DFT results

SrBi3O4Cl3 (space group I4mm, #107) was studied in r2SCAN+rVV10, where its 3p orbital population per Cl atom (occupied states) equals 5.6 and its mean energy of the filled chlorine 3p states measured from the valence band edge equals -3.05 eV.
Within r2SCAN+U, Ac2MgFeO6 (space group C2/m, #12) is found to have an opposite-spin valence band edge below the VBM of 0.69 eV and an opposite-spin conduction band edge above the CBM of 1.38 eV.
ZrVCr (space group Imma) was studied in DFT (r2SCAN), where its ε2 at 3 eV excluding the intraband (Drude) term equals 19 and its ε2 at 5 eV excluding the intraband (Drude) term equals 9.6.
Within DFT (r2SCAN), Sc4SiAsSe2 (space group P2/m, #10) is found to have a bulk modulus K of 85 GPa.
Within DFT (r2SCAN), Li4PdPtH4 (space group P4/mmm, #123) is found to have a calculated band-gap energy of 0.00 eV.
AuSn4Sb (space group Cmcm, #63) was studied in DFT (r2SCAN), where its bandgap calculated with spin–orbit coupling (SOC) equals 0.00 eV.
Within DFT (r2SCAN), Cu6AlSi (space group Pmm2, #25) (remark: metallic, and in good metals electrons carry most of the heat) is found to have a κe at 300 K (Wiedemann–Franz, PBEsol) of 120 W m⁻¹ K⁻¹, a K/G of 2.46, a vl of 5.63 km s⁻¹, a transverse sound velocity of 2.89 km s⁻¹, a mean sound speed of 3.24 km s⁻¹, a Debye temp. of 424 K and a κph,min of 1.2 W m⁻¹ K⁻¹.
Rb2LiPSe4 (space group Fddd) was studied in r2SCAN+rVV10 shifted to the HSE06 gap, where its refractive index along the a axis at 589 nm equals 2.14, its nb(589 nm) equals 2.16 and its refractive index nc at 589 nm equals 2.15.
CaMg4Ir (space group Pmma, #51) was studied in DFT (r2SCAN), where its 5d orbital population per Ir atom (occupied states) equals 8.9 and its occupied Ir 5d band center relative to the Fermi level equals -2.29 eV.
NaAlF4 (sodium tetrafluoroaluminate) (space group Cmcm, #63) was studied in r2SCAN shifted to the HSE06 gap, where its direct absorption onset at α = 1 μm⁻¹ equals 9.96 eV, its calculated optical absorption onset relative to Eg equals 0.77 eV, its direct absorption onset at α = 10 μm⁻¹ equals 10.43 eV, its 589 nm absorption coefficient due to k-conserving transitions equals 0.00 per μm and its ideal PCE at 0.5 μm absorber thickness (direct transitions only) equals 0.0 %.
Within r2SCAN+U+rVV10, ZnCoCl4 (space group C222_1, #20) is found to have a mean atomic volume of 24.4 Å^3/atom.
BaSr2AsN (space group P4/mmm) was studied in r2SCAN+rVV10, where its shear modulus of elasticity equals 37.7 GPa, its elastic modulus (E) equals 90.3 GPa, its transverse contraction ratio equals 0.20, its crystal density equals 4.79 g/cm^3, its modulus of hydrostatic compression equals 50.0 GPa and its AU equals 0.31.
Co3Mn3V2O16 (space group P1, #1) was studied in r2SCAN+U shifted to the HSE06 gap, where its calculated optical absorption onset relative to Eg equals 0.03 eV, its direct absorption onset at α = 10 μm⁻¹ equals 2.75 eV, its 589 nm absorption coefficient due to k-conserving transitions equals 0.00 per μm and its ideal PCE at 0.5 μm absorber thickness (direct transitions only) equals 12.4 %.
Y2Pd2Bi (space group P4/mbm, #127) was studied in DFT (r2SCAN), where its calculated band-gap energy equals 0.00 eV.
Na3Cu3Sb2 (space group R-3m, #166) was studied in DFT (r2SCAN), where its E_f equals -0.27 eV per atom.
C10H4Br4N2 (space group P-1, #2) was studied in r2SCAN+rVV10, where its bulk modulus K equals 10 GPa.